When orthorhombic MnCoNi4 (space group Pmmm) is calculated with MEAM (force field), the lowest q = 0 optical phonon frequency ν_opt (minus sign if imaginary) is 107.7 cm^-1.

We ran r2SCAN on tetragonal La2PdPtGe2N2 (space group P-4m2) (uniaxially strained by +0.8% along [110]) and found that its mean strain normal to the load axis is -0.251 %.

We ran PBEsol on monoclinic Sr3CaCd4O8 (space group Pm) (using the Sr3CaZn4O8 cell parameters) and found that its hole eff. mass (directional harmonic avg.) is 1.350 m_0.

We ran PBEsol on NiNa2Mn2O6 (space group R3) and found that its density ρ is 4.394 g cm⁻³, its average nearest-neighbor distance is 1.995 Å, its unit-cell parameter a is 4.955 Å, its c lattice constant is 16.56 Å and its ⟨d⟩ from the Na site to its 11 NNs is 2.599 Å.